ordered InP$_{0.8}$Sb$_{0.2}$ in No. 119, uniaxial strain ∥ [100]: +2%, transverse dimensions constant | PBEsol | ΔE vs. the undeformed cell: 3.370 meV per atom | uniaxial stress σ (positive in tension): 2.007 GPa
c-BP, -1.5% axial strain in the [111] direction | PBEsol | ΔE vs. the undeformed cell: 3.436 meV per atom | uniaxial stress σ (positive in tension): -6.355 GPa
Ag1 Bi2 In1 in No. 71, (001) in-plane biaxial strain of -2% | PBE (remark: doubtful) | ΔE vs. the undeformed cell: 4.108 meV per atom
Lu1 Nb1 O8 Si2 in No. 119, +3% equibiaxial strain in (001), other strain components zero | PBEsol (remark: doubtful) | ΔE vs. the undeformed cell: 24.41 meV per atom
ordered Sn$_{0.5}$Ge$_{0.5}$S$_{1.5}$Se$_{0.5}$ in No. 46, (001) in-plane biaxial strain of -1.5% | PET-OMAD-S (machine-learned potential) | ΔE vs. the undeformed cell: 2.844 meV per atom | mean in-plane stress (negative in compression): -1.426 GPa
ordered Cs$_{0.5}$Rb$_{0.5}$BiF$_4$ in No. 10, (010) in-plane biaxial strain of -0.5% | PBEsol | ΔE vs. the undeformed cell: 0.229 meV per atom | mean in-plane stress (negative in compression): -0.361 GPa
Fe2Co3Ga in P4/mmm, +1.5% biaxial strain in the (100) plane | PBEsol (remark: doubtful) | ΔE vs. the undeformed cell: 3.465 meV per atom
Mo1 S1 Se1 in No. 187, (0001) in-plane biaxial strain of +1.5% | PET-MAD-S 1.6+D3(BJ) (machine-learned potential) | ΔE vs. the undeformed cell: 5.711 meV per atom | mean in-plane stress (negative in compression): 3.065 GPa
AlTaSe2Te2, sheet, +3% uniaxial strain along a shortest lattice vector, other dimensions held | SevenNet-l3i5 (machine-learned potential) (remark: doubtful: it relaxed to a cell whose proportions differ from the given one's by over 8%) | ΔE vs. the undeformed cell: 3.962 meV per atom | uniaxial stress (tension positive): 1.004 N/m
Ta6 Ti1 in No. 148, (0001) in-plane biaxial strain of +1.5% | EAM (force field) | ΔE vs. the undeformed cell: 7.421 meV per atom | mean in-plane stress (negative in compression): 4.339 GPa
ordered Ga$_{0.5}$Al$_{0.5}$N in No. 31, (001) in-plane biaxial strain of -0.8% | SevenNet-0+D3(BJ) (machine-learned potential) | ΔE vs. the undeformed cell: 1.900 meV per atom | mean in-plane stress (negative in compression): -3.502 GPa
monoclinic Ag$_2$CO$_3$, +2.4% shear deformation between [100] and [010] | PBE | ΔE vs. the undeformed cell: 0.147 meV per atom | shear stress component: 0.143 GPa
ordered Sn$_{0.25}$Si$_{0.25}$Ge$_{0.5}$ in No. 6, +1.5% equibiaxial strain in (100), other strain components zero | SevenNet-0 (machine-learned potential) | ΔE vs. the undeformed cell: 3.833 meV per atom | mean in-plane stress (negative in compression): 1.556 GPa
Ga1 In2 O6 Sc1 in No. 146, +3% equibiaxial strain in (10$\bar{1}$0), other strain components zero | PBEsol (remark: doubtful) | ΔE vs. the undeformed cell: 22.48 meV per atom
ordered Ge$_{2.5}$Si$_{0.5}$N$_4$ in No. 166, (10$\bar{1}$0) in-plane biaxial strain of +2% | PBEsol | ΔE vs. the undeformed cell: 12.68 meV per atom | mean in-plane stress (negative in compression): 10.37 GPa
ordered CuGa$_{0.5}$Al$_{0.5}$Se$_2$ in No. 82, -1% axial strain in the [001] direction | MACE-MPA-0 (machine-learned potential) | ΔE vs. the undeformed cell: 0.298 meV per atom | uniaxial stress σ (positive in tension): -0.416 GPa